Computed values

r²SCAN+rVV10 run on SiO2(101) (α-cristobalite, 4.9 single silanols/nm²), gain peak (mostly the Si-O stretch of O bonded to Hf and Si) in the infrared difference spectrum (after less before, reacting groups only, field normal to the surface, 20 cm-1 line width) of the step O-H* + HfCp(NMe2)3 → O-Hf(C5H5)(NMe2)2* + HNMe2, cell area 1.6 nm² (remark: such values missed their lab check in r2SCAN+rVV10; the product may have lower forms) finished: harmonic wavenumber = 1057 cm⁻¹
r²SCAN+rVV10 run on (2×1) reconstruction of clean Si(001), band of the scissor of SiH2 bonded to C and Si (mixed with the antisymmetric deformation of SiH3 bonded to Si; one mode per cell) at the reacting site after the step Si2H6(g) → Si2H5* + H* (at the two atoms of one dimer (bare Si and bare C)), cell area 2.4 nm² (remark: the product may have lower forms) finished: harmonic wavenumber = 903 cm⁻¹, harmonic wavenumber with deuterium substituted for hydrogen = 645 cm⁻¹
HSE06 at r²SCAN's lattice run on m-HfO2, hydrogen interstitial paired with a fluorine atom occupying an oxygen lattice site, charge -2, at a 4-fold site of O, C1 symmetry, local vibrational mode: the 3rd highest of 3 finished: harmonic wavenumber = 980 cm⁻¹
HSE06 at r²SCAN's lattice run on 4H-SiC, hydrogen interstitial paired with a vacant silicon site, 4H polytype, charge -3, Cs symmetry, local vibrational mode: the 2nd highest of 3 found about its light atoms, a bend or wag of H across its bond to C (remark: further local modes may be missing) finished: harmonic wavenumber = 1040 cm⁻¹
GGA-PBEsol run on β-Si3N4(0001) surface terminated with 6.0 NH2 and 6.0 NH per nm², band of the N-H stretch of weakly hydrogen-bonded NH bonded to two Si (mixed with the N-H stretch of hydrogen-bonded NH bonded to two Si; one mode per cell) at the reacting site after the step Mo(CO)6 → Mo(CO)5* + CO, cell area 1.5 nm² (remark: such values missed their lab check in r2SCAN+rVV10; the product may have lower forms) finished: harmonic wavenumber = 3353 cm⁻¹